First-principles data

| Crystal | Symmetry | Case | Method | Remark | Result |
|---|---|---|---|---|---|
| Hg3ZnSeTe3 | R3m, No. 160 | - | PET-MAD-S 1.6 (machine-learned potential) | without LO-TO splitting | highest Γ-point phonon frequency 211 cm^-1 |
| GeSi5N8 | Pm, No. 6 | (001)-plane biaxial strain: +1.6% | GGA-PBEsol | - | average of the two in-plane principal stresses (tension taken as positive) 6.801 GPa |
| CdHgTe2 | P3m1, No. 156 | - | PET-OMAD-S (machine-learned potential) | - | volume 34.4 Å^3/atom |
| Pb2SnTiO6 | Fm-3m | -0.75% biaxial strain in the (001) plane | PBEsol+U | - | computed minimum direct energy gap 2.530 eV |
| Cs6OCl4 | R-3c, No. 167 | - | HSE06@PBE | - | computed minimum direct energy gap 3.340 eV |
| SnSi5Ge6 | Pm | +3.6% shear strain between [010] and [100] | HSE06 hybrid DFT | - | computed minimum direct energy gap 0.868 eV |
| fluorite SiO2 | - | - | PBE+D3(BJ) | - | total energy with respect to the P213 structure 1060 meV per atom |
| NbWCN | Pmm2, No. 25 | (010)-plane biaxial strain: -1.5% | GGA-PBEsol | - | longest N bond length in the first coordination shell 2.211 Å; out-of-plane strain ε_⊥ for the (010) orientation 0.918 % |
| Al3PAsSb | Cm, No. 8 | - | SevenNet-0 (machine-learned potential) | without LO-TO splitting | highest Γ-point phonon frequency 377 cm^-1 |
| SnSi3CGe3 | Cm, No. 8 | (001)-plane biaxial strain: +1.5% | GFN1-xTB (tight binding) | - | E_strain 3.748 meV per atom; average of the two in-plane principal stresses (tension taken as positive) 1.957 GPa |
| InGaPSb | P3m1, No. 156 | - | GGA-PBE | without LO-TO splitting | highest Γ-point phonon frequency 312 cm^-1 |
| Ga4I7 | R-3m, No. 166 | - | GGA-PBEsol | - | formation energy -0.51 eV per atom |